Task: estimate the r2SCAN+rVV10 result for initially bare tetragonal SrTiO3(001), TiO2-ended, after adsorbing 7.4 HCl per nm² (1.21 nm² cell) (remark: a rebuilt layer, which a real surface needn't reach; from a provisional projection).
Answer: ICOHP(H-O), mean for added H bonded to 1 O -9.33 eV and mean H-O bond order (ICOBI) for added H bonded to 1 O 0.77